Q: What does DFT (PBEsol) give for ScRh$_{4}$In$_{3}$ (space group #166)?
A: The density of states within about 0.2 eV of the Fermi energy is 0.517 states/eV per atom, the polycrystalline shear modulus in the Voigt-Reuss-Hill approximation is 56.22 GPa, the Young's modulus (Voigt–Reuss–Hill average) is 152.1 GPa, the stiffness matrix element C11 is 271.4 GPa, the stiffness matrix element C12 is 133.3 GPa and the stiffness matrix element C13 is 108.2 GPa.

Task: estimate the DFT (PBEsol) result for HfTaV2C4 (space group C2/m) (+1.5% uniaxial strain along [100]) (remark: doubtful: the average over energy may be far from the value at the Fermi level itself, and can even change the other way).
Answer: density of states within about 0.2 eV of the Fermi energy 0.416 states/eV per atom

Q: What does r2SCAN meta-GGA give for Au7Si (space group Fm-3m)?
A: The density of states within about 0.2 eV of the Fermi energy is 0.265 states/eV per atom.

Task: estimate the DFT (PBEsol) result for Nb$_{6}$FeSb$_{2}$ (space group #189) (fixed Zr$_{6}$FeSb$_{2}$ cell).
Answer: density of states within about 0.2 eV of the Fermi energy 0.908 states/eV per atom